Simulation summary

r2SCAN meta-GGA gives indium diffusion along the CSL heterointerface of Rh(111) and O-terminated low-quartz SiO2(0001) (matched at 13:4 surface cells, rotated by 13.9°, SiO2 strained by -1.5% and -1.5%) (remark: this method missed its lab check; an idealized interface) a migration energy of the substitutional indium–rhodium vacancy complex along [-101] of 2.21 eV and a migration energy of the substitutional indium–rhodium vacancy complex along [1-21] of 2.21 eV.
rev-vdW-DF2 on r2SCAN+rVV10 geometries predicts that one He atom in amorphous phase of In2O3 (at one cell's lowest site, centred 2.6 Å from the nearest atom of the undisturbed glass, closest contact He to O 2.62 Å) (remark: not checked against measurements; a learned potential made the glass) has a solution energy (relative to the free gas, negative if bound) of 0.12 eV.
DD-r2SCAN gives Hf on the Mg site (Hf_Mg) in rock salt MgO (net spin 1 μB at charge +1 and 2 μB at charge 0) (remark: such values missed their lab check) a 0 K emission peak width (FWHM) for capture of a VBM hole by the 0 charge state of 0.73 eV.
r2SCAN meta-GGA predicts that an O atom (bonded to 3 In; 3.50 Å from the defect) at interstitial H (charge +1; as a hydroxyl; nearest metals Ga at 2.4 Å, In at 2.6 Å, In at 2.8 Å, In at 2.9 Å and Zn at 3.2 Å) in amorphous InGaZnO_x (In/Ga/Zn molar ratio 10/1/1) (remark: not checked against measurements; a learned potential made the glass; includes a lasting rearrangement of the glass; without the cell's charged background, about 0.2 eV higher per unit of positive charge; with the core hole its sign may differ) has an initial-state O 1s binding energy relative to the average for oxygen in the defect-free film of -0.72 eV and an initial-state oxygen 1s core-electron binding energy minus that of the same atom without the defect of -0.13 eV.
rev-vdW-DF2 predicts that the elementary step hfac* + H2O* → H(hfac)* + OH* over Ir(100) (Hhfac: hexafluoroacetylacetone (enol), hfac: hexafluoroacetylacetonate) has a length of the breaking O-H bond in the transition state of 1.77 Å, a length of the forming O-H bond in the transition state of 1.02 Å, a rigid-slab imaginary frequency at the first-order saddle point, given as a positive number of 155 cm^-1, a net charge on the adsorbate at the saddle point (Bader partitioning) of -1.10 e and a ZPE correction to E_a,fwd of 0.01 eV.
DD-PBE0 on HSE06 geometries gives the Ge-Zr pair (Ge_Al–Zr_Al) in wurtzite AlN (charge -1, spin 1/2, about Cs symmetry, nucleus: Ge with 3 N at 1.98 to 2.00 Å and 1 Zr at 2.60 Å, part of the defect, 2.6 Å from the atom with the most spin) (remark: the isotropic part lacks core polarization) an isotropic hyperfine coupling A_iso of the ⁷³Ge nucleus of 68.2 MHz and an anisotropic ⁷³Ge hyperfine coupling constant b (A∥ = a + 2b) of -3.95 MHz.
r2SCAN+rVV10 gives the etch step *In + *AsH2 + HF(g) → *In-F + AsH3(g) (HF turning AsH2 into AsH3; once the site has reacted with 2 HF) on bare InAs(110) (1.57 nm² cell) (remark: the saddle covers only a later part of the step) a dipole change Δμ per cell along the outward surface normal (TS minus starting surface) of 0.11 e Å.
HSE06 hybrid DFT predicts that Cr on the Ti site (Cr_Ti) in rutile (TiO2) (charge 0, spin 1, about C2 symmetry, nucleus: Cr with 6 O at 1.76 to 2.08 Å, part of the defect and with the most spin) (remark: transition-metal guests' couplings missed their lab check; the orbital term is left out, and may be large) has an isotropic ⁵³Cr hyperfine coupling constant of 29.0 MHz and a ⁵³Cr dipolar hyperfine coupling A_dip (A∥ = A_iso + 2A_dip) of -9.53 MHz.
rev-vdW-DF2 on r2SCAN+rVV10 geometries predicts that one H2O molecule in amorphous phase of GeS2 (at one cell's lowest site, centred 2.37 Å from the nearest atom of the undisturbed glass, closest contact O to Ge 2.00 Å) (remark: not checked against measurements; a learned potential made the glass; bonds of the glass change) has a solution energy (relative to the free gas, negative if bound) of -0.51 eV.
RPBE//rev-vdW-DF2 gives CH4 adsorbed on Si/Ti-terminated Ti5Si3(0001) (remark: the same calculation in rev-vdW-DF2 missed its lab check; the program warned about an electronic state) an adsorbate binding energy (negative = attractive) of 0.12 eV.
LAK on r2SCAN geometries gives InSb (F-43m) with Tl on 3.12% of the In sites (4.5×10²⁰ cm⁻³) (periodic array of neutral dopants, at the undoped r2SCAN+rVV10 lattice, no spin-orbit coupling) (remark: the same calculation in HSE06 missed its lab check) a computed doped-minus-undoped band gap difference using the host-like band edges of -0.071 eV.
r2SCAN+rVV10 predicts that isolated Y atom on defective free-standing ML 1H-MoTe2 (one V_Te, upper Te sublayer) (where it lands from above) (remark: this method missed its lab check) has a z (mid-plane of the sheet = 0) of 2.19 Å.
PBE0-D3(BJ)//ωB97X-D3(BJ) predicts that the gas-phase ligand exchange InCl3 + Al(N(CH3)2)3 → In(N(CH3)2)Cl2 + Al(N(CH3)2)2Cl (remark: not checked against measurements) has a heat of reaction ΔH at 298 K of 4.5 kJ mol⁻¹.
PBE0-D3(BJ) on r2SCAN+rVV10 geometries gives one N2 molecule in amorphous phase of Hf2Si2O5N2 (remark: not checked against measurements; a learned potential made the glass) a ΔE_sol (free gas → lowest-energy site, negative if exothermic, median over 5 cells) of 0.14 eV.
PBE0-D3(BJ)//ωB97X-D3(BJ) gives the gas-phase dissociative electron attachment e⁻ + Mg(NEtMe)2 → Mg(NEtMe) + NEtMe⁻ (remark: not checked against measurements) a thermodynamic threshold energy at 0 K of 2.29 eV.
r2SCAN meta-GGA predicts that Ti at the coincidence interface of Rh(111) with Ti(0001) (most stable site, one solute atom per 1.00 nm², matched at 16:13 surface cells, rotated by 13.9°, Ti strained by 1.6% and 1.6%) (remark: an idealized interface, with no sites tried inside the Ti) has a d_min(Ti-Rh) at the Ti solute of 2.65 Å, a Bader charge of the Ti solute of 1.54 e, a Hirshfeld magnetic moment of the titanium solute of 0.00 μB and a Ti solute Voronoi volume of 13.9 Å^3.